| formula | theory | remark | terrace hopping rate per path at 25 °C [s⁻¹] | terrace hopping rate per path at 100 °C [s⁻¹] | terrace hopping rate per path at 250 °C [s⁻¹] | terrace hopping rate per path at 400 °C [s⁻¹] |
|---|---|---|---|---|---|---|
| single Cu adatom at a close-packed step on Cu(100) with Ni in every other edge site | transition-state theory on r2SCAN+rVV10 | this method missed its lab check on barriers; the added element's arrangement is assumed | 93 | 13000 | 3.4e+06 | 7.6e+07 |